- Hf at the [1-210](10-12) STGB in hcp Ru (tilt axis [1-210], boundary plane (10-12)), Ru substitutional site, 1.3 Å off the boundary plane, 1 solute/0.69 nm²: r²SCAN (remark: this method missed its lab check) energy of the segregated solute minus that of the solute on a substitutional site in bulk Ru -0.35 eV